Calculations on the H$_\text{i}$ defect in Pt$_{3}$Cu in Cmmm, no. 65 with r²SCAN yield an interstitial hydrogen binding energy of -0.30 eV, an effective volume of one added hydrogen atom of 3.2 Å3 and a change in total cell magnetisation on addition of one hydrogen atom of 0.00 μ_B. With r²SCAN, we obtain for the H$_\text{i}$ defect in Ti$_{5}$Si$_{2}$Sb in I4/mcm, no. 140 an interstitial hydrogen binding energy of 1.21 eV, an effective volume of one added hydrogen atom of 0.2 Å3 and a change in total cell magnetisation on addition of one hydrogen atom of 0.00 μ_B. Calculations on the H$_\text{i}$ defect in skutterudite cobalt triphosphide with r²SCAN (remark: in a cell of 16 atoms) yield an interstitial hydrogen binding energy of -0.96 eV and an effective volume of one added hydrogen atom of 4.2 Å3. With DFT-LDA, we obtain for the H$_\text{i}$ defect in V$_{3}$B$_{2}$ in P4/mbm, no. 127 an interstitial hydrogen binding energy of 0.30 eV, an effective volume of one added hydrogen atom of 1.9 Å3 and a change in total cell magnetisation on addition of one hydrogen atom of 0.00 μ_B. With GGA-PBEsol, we obtain for the H$_\text{i}$ defect in Fe$_{2}$GeSi in P4/mmm, no. 123 an interstitial hydrogen binding energy of -1.36 eV, an effective volume of one added hydrogen atom of 4.2 Å3 and a change in total cell magnetisation on addition of one hydrogen atom of 0.59 μ_B. With r²SCAN, we obtain for the H$_\text{i}$ defect in SmPdSn in Pnma, no. 62 (remark: 4f moments left out) an interstitial hydrogen binding energy of 0.24 eV, an effective volume of one added hydrogen atom of 0.5 Å3 and a change in total cell magnetisation on addition of one hydrogen atom of 0.00 μ_B. With revTPSS, we obtain for the H$_\text{i}$ defect in SrMg$_{4}$Pd in Pmma, no. 51 (remark: in a cell of 24 atoms) an interstitial hydrogen binding energy of 0.48 eV and an effective volume of one added hydrogen atom of 0.2 Å3. Calculations on the H$_\text{i}$ defect in BaNi$_{12}$B$_{6}$ in R$\bar{3}$m, no. 166 with r²SCAN yield an interstitial hydrogen binding energy of -0.12 eV, an effective volume of one added hydrogen atom of 2.5 Å3 and a change in total cell magnetisation on addition of one hydrogen atom of 0.00 μ_B. Calculations on the H$_\text{i}$ defect in β′-gadolinium molybdate with r²SCAN yield an interstitial hydrogen binding energy of -0.96 eV, an effective volume of one added hydrogen atom of 1.0 Å3 and a change in total cell magnetisation on addition of one hydrogen atom of 1 μ_B. Calculations on the H$_\text{i}$ defect in GdYO$_{2}$ in P6$_{3}$/mmc, no. 194 with r²SCAN yield an interstitial hydrogen binding energy of 0.59 eV, an effective volume of one added hydrogen atom of 3.2 Å3 and a change in total cell magnetisation on addition of one hydrogen atom of 0.97 μ_B.